Calculated properties

TASK on r2SCAN geometries gives the (111) coherent twin boundary in BN in F-43m, cubic (ortho-twin, one boundary per 36 Å) (remark: not checked against measurements; a shift away from the gap comes only from the repetition) a computed band gap narrowing of -0.047 eV, a valence band edge relative to the perfect crystal's of 0.014 eV and a conduction band edge relative to the perfect crystal's of 0.061 eV.

TASK on r2SCAN geometries predicts that the coherent twin boundary through the cations on (111) in MgO in Fm-3m (repeated every 30 Å) (remark: not checked against measurements) has a computed band gap narrowing of 0.623 eV, a valence band edge relative to the perfect crystal's of 0.017 eV and a conduction band edge relative to the perfect crystal's of -0.606 eV.

TASK on r2SCAN geometries gives the extrinsic stacking fault (ESF) on (111) in GaN in F-43m, cubic (periodic images 49 Å apart) (remark: not checked against measurements; a shift away from the gap comes only from the repetition) a computed band gap narrowing of 0.024 eV, a valence band edge relative to the perfect crystal's of 0.037 eV and a conduction band edge relative to the perfect crystal's of 0.012 eV.

HSE06 on r2SCAN geometries predicts that the (111) coherent twin boundary in BAs in F-43m, cubic (rotational twin, εxx = εyy = +2% (x, y in the twin plane), one twin every 36 Å) (remark: not checked against measurements; a shift away from the gap comes only from the repetition) has a computed band gap narrowing of -0.033 eV, a valence band edge relative to the perfect crystal's of -0.008 eV and a conduction band edge relative to the perfect crystal's of 0.025 eV.

HSE06 on r2SCAN geometries gives the coherent twin boundary on (111) in Si in Fd-3m (under 3% tensile strain along the plane's normal, counting the work against that constant stress, repeated every 36 Å) (remark: not checked against measurements; a shift away from the gap comes only from the repetition) a computed band gap narrowing of -0.029 eV, a valence band edge relative to the perfect crystal's of 0.026 eV and a conduction band edge relative to the perfect crystal's of 0.055 eV.

r2SCAN gives the IDB*-type inversion domain boundary on the (10-10) plane of CdS in P63mc, hexagonal (3% tensile strain normal to the plane, including the work done against the constant normal stress, periodic repeat of 30 Å) (remark: not checked against measurements; a shift away from the gap comes only from the repetition) a computed band gap narrowing of -0.007 eV, a valence band edge relative to the perfect crystal's of 0.007 eV and a conduction band edge relative to the perfect crystal's of 0.014 eV.

HSE06 on r2SCAN geometries gives the intrinsic I2 fault on the (0001) plane in ZnO in P63mc, hexagonal (εxx = εyy = −2% with x and y in the plane, one per 48 Å in a periodic cell) (remark: not checked against measurements) a computed band gap narrowing of 0.033 eV, a valence band edge relative to the perfect crystal's of 0.016 eV, a conduction band edge relative to the perfect crystal's of -0.017 eV and a computed band gap without the fault of 2.523 eV.

r2SCAN predicts that the intrinsic stacking fault (ISF) on (111) in GaP in F-43m, cubic (periodic images 44 Å apart) (remark: not checked against measurements) has a computed band gap narrowing of 0.039 eV, a valence band edge relative to the perfect crystal's of 0.023 eV and a conduction band edge relative to the perfect crystal's of -0.016 eV.

HSE06 on r2SCAN geometries gives the intrinsic stacking fault on (111) in ZnS in F-43m (repeated every 44 Å) (remark: a shift away from the gap comes only from the repetition) a computed band gap narrowing of -0.006 eV, a valence band edge relative to the perfect crystal's of 0.005 eV and a conduction band edge relative to the perfect crystal's of 0.011 eV.

HSE06 on r2SCAN geometries predicts that the intrinsic stacking fault (ISF) on (111) in AlSb in F-43m, cubic (εxx = εyy = −2% with x and y in the plane, one per 50 Å in a periodic cell) (remark: not checked against measurements; a shift away from the gap comes only from the repetition) has a computed band gap narrowing of 0.006 eV, a valence band edge relative to the perfect crystal's of 0.026 eV and a conduction band edge relative to the perfect crystal's of 0.020 eV.

TASK on r2SCAN geometries gives the antiphase boundary on (110) in AlAs in F-43m (after sliding sideways from the ideal structure, under 3% compressive strain along the plane's normal, counting the work against that constant stress, repeated every 30 Å) (remark: not checked against measurements) a computed band gap narrowing of 0.696 eV, a valence band edge relative to the perfect crystal's of 0.598 eV and a conduction band edge relative to the perfect crystal's of -0.098 eV.

TASK on r2SCAN geometries predicts that the antiphase boundary with (110) as its boundary plane in AlP in F-43m, cubic (with a lateral rigid-body shift off the ideal structure, periodically repeated every 29 Å) (remark: not checked against measurements) has a computed band gap narrowing of 0.910 eV, a valence band edge relative to the perfect crystal's of 0.820 eV and a conduction band edge relative to the perfect crystal's of -0.090 eV.